First-principles data

In the lab, V (bcc, Im-3m) shows a work function of 4.3 eV (photoelectric emission). At the PBE level, a (110)-oriented V surface [Im$\bar{3}$m, cubic] (12.7 Å thick film) shows a workfunction of 4.8 eV.